Simulation summary

r2SCAN with HSE06 band edges predicts that chalcopyrite CuInS2 (I-42d) has a p type limit above valence band of -0.16 eV and a n type limit below conduction band of -0.26 eV.